Simulation summary

r²SCAN gives Al2PAs [R3m] an incompressibility of 83 GPa. LDA gives Al2AsSb [R3m] an incompressibility of 63 GPa. PET-OMat-S (machine-learned potential) gives Fe7CoMnNi5 [P4mm] an incompressibility of 141 GPa. PBEsol predicts that NbO3Pb [Pm-3m] has an incompressibility of 196 GPa. rev-vdW-DF2 gives BiS3Sb [R3m] an incompressibility of 36 GPa. LDA gives AlGaPSb [Pmm2] an incompressibility of 71 GPa. PBEsol predicts that SSeSn2 [P4/mmm] (cell parameters taken from Pb2SSe) has an incompressibility of 41 GPa. SevenNet-0 (machine-learned potential) gives Nb2SiS [Imm2] an incompressibility of 116 GPa. PET-MAD-S 1.6 (machine-learned potential) predicts that Al2In3PSb4 [R3m] has an incompressibility of 49 GPa. PBEsol gives CGePb2 [P3m1] an incompressibility of 56 GPa. PBEsol predicts that InN2Y [P4/mmm] has an incompressibility of 167 GPa. PET-OMat-S (machine-learned potential) gives VCrN2 [Pmm2] an incompressibility of 381 GPa.